In the lab, unstrained TiO2 (anatase, I41/amd) shows a hole mass of 0.8 m_e. DFT (r2SCAN) predicts that TiO2 [P3121] (+1% uniaxial strain along [11-20]) (remark: doubtful) has a hole mass (harmonic mean over directions) of 1.704 m_e. DFT (PBE) gives tetragonal KLaSn2O6 [#121] (remark: doubtful) a hole mass (harmonic mean over directions) of 1.414 m_e. revTPSS predicts that monoclinic HfPtS4 [#10] (uniaxial strain ∥ [001]: -4.5%) has a hole mass (harmonic mean over directions) of 0.508 m_e. DFT (PBEsol) gives WMoO6 [P4cc] (-2% biaxial strain in the (110) plane) (remark: doubtful) a hole mass (harmonic mean over directions) of 1.791 m_e. DFT (PBE) gives trigonal CdGe2Br6 [#164] (remark: doubtful) a hole mass (harmonic mean over directions) of 1.666 m_e. DFT (r2SCAN) gives Cs2TiCl6 [Fm-3m] (at 6 GPa) (remark: doubtful) a hole mass (harmonic mean over directions) of 1.491 m_e. LAK predicts that Pb2HfTiO6 [Pmm2] (remark: doubtful) has a hole mass (harmonic mean over directions) of 0.562 m_e. DFT (PBEsol) gives orthorhombic HfSi2O6 [#21] (remark: doubtful) a hole mass (harmonic mean over directions) of 1.931 m_e. r²SCAN+D3(BJ) gives InSbCl3I3 [P3] (on the lattice of BiSbCl3I3) (remark: doubtful) a hole mass (harmonic mean over directions) of 2.315 m_e. DFT (PBEsol) predicts that rhombohedral ordered ZnS0.2Te0.8 [#160] (under biaxial strain of +2.4% in the (0001) plane, other dimensions fixed) has a hole mass (harmonic mean over directions) of 0.189 m_e, an energy relative to the unstrained cell of 10.73 meV/atom and a mean in-plane stress, positive in tension of 2.736 GPa. DFT (LDA) predicts that rhombohedral ScCdInO4 [#160] has a hole mass (harmonic mean over directions) of 2.002 m_e, a shear modulus (Hill average) of 37.98 GPa, a Young's modulus (Hill average) of 105.6 GPa, an elastic constant C11 of 227.8 GPa and an elastic constant C12 of 152.3 GPa. WC predicts that rhombohedral LiYTe2 [#160] has a hole mass (harmonic mean over directions) of 1.039 m_e. DFT (PBEsol) gives La2PbSnO6 [R-3] a hole mass (harmonic mean over directions) of 1.766 m_e, a shear modulus (Hill average) of 41.17 GPa, a Young's modulus (Hill average) of 107.7 GPa, an elastic constant C11 of 199.9 GPa and an elastic constant C12 of 104.9 GPa. GLLB-SC predicts that monoclinic Zr2TiGeO8 [#8] (remark: doubtful) has a hole mass (harmonic mean over directions) of 8.221 m_e. DFT (PBE) predicts that monoclinic TaNbV2O10 [#6] has a hole mass (harmonic mean over directions) of 2.646 m_e. DFT (PBEsol) gives La4AgGaO8 [C2/m] (remark: doubtful) a hole mass (harmonic mean over directions) of 0.927 m_e. DFT (PBE) gives orthorhombic GeSi11 [#25] a hole mass (harmonic mean over directions) of 0.208 m_e. DFT (LDA) gives trigonal InGa3Se3S [#156] a hole mass (harmonic mean over directions) of 0.210 m_e. DFT (PBEsol) predicts that Cr4S3Se3 [R3] (+0.8% uniaxial strain along [0001]) (remark: doubtful: the gap is so narrow that the bands may be inverted) has a hole mass (harmonic mean over directions) of 0.294 m_e. DFT (PBEsol) predicts that orthorhombic RbAuSe [#63] (under biaxial strain of +2.4% in the (100) plane, other dimensions fixed) has a hole mass (harmonic mean over directions) of 0.762 m_e, an energy relative to the unstrained cell of 3.700 meV/atom and a mean in-plane stress, positive in tension of 0.711 GPa. As measured, unstrained ZnS (phase not stated) has a hole mass of 0.58 m_e (300 K, zincblende and wurtzite not distinguished). DFT (LDA) gives 8H-zinc(II) sulfide [#186] ((0001)-plane biaxial strain: -3%) a hole mass (harmonic mean over directions) of 0.427 m_e, an energy relative to the unstrained cell of 18.52 meV/atom and a mean in-plane stress, positive in tension of -5.399 GPa. DFT (r2SCAN) gives rhombohedral ordered In0.2Al0.8Sb [#160] a hole mass (harmonic mean over directions) of 0.200 m_e. DFT (PBE) predicts that GaAlO3 [Cm] has a hole mass (harmonic mean over directions) of 4.103 m_e. DFT (LDA) gives rhombohedral Ge2ZrSnO6 [#160] ((10-10)-plane biaxial strain: +1%) (remark: doubtful) a hole mass (harmonic mean over directions) of 1.945 m_e. DFT (PBEsol) predicts that monoclinic SiO2 (silicon(IV) oxide) [#5] (uniaxial strain ∥ [010]: -1%) (remark: doubtful) has a hole mass (harmonic mean over directions) of 4.615 m_e. DFT (r2SCAN) gives tetragonal MgGeO2 [#99] (remark: doubtful) a hole mass (harmonic mean over directions) of 1.606 m_e. rev-vdW-DF2 gives triclinic ordered GeSe0.75S0.25 [#2] a hole mass (harmonic mean over directions) of 0.400 m_e and an energy relative to the Pm order of -0.556 meV/atom. DFT (PBEsol) gives Ga3Al2PSb4 [Imm2] (remark: doubtful: the gap is so narrow that the bands may be inverted) a hole mass (harmonic mean over directions) of 0.080 m_e. RPBE gives HgZn3S3Se [P3m1] a hole mass (harmonic mean over directions) of 0.386 m_e. DFT (r2SCAN) predicts that tetragonal Y2GaN3 [#139] has a hole mass (harmonic mean over directions) of 0.399 m_e. DFT (r2SCAN) predicts that trigonal ordered Mg0.25Zn0.75O [#156] ((0001)-plane biaxial strain: -0.8%) has a hole mass (harmonic mean over directions) of 0.779 m_e, an energy relative to the unstrained cell of 0.957 meV/atom and a mean in-plane stress, positive in tension of -1.683 GPa. rVV10 gives trigonal Ge2SbScTe5 [#156] (in the Ge2SbAlTe5 lattice) a hole mass (harmonic mean over directions) of 0.120 m_e.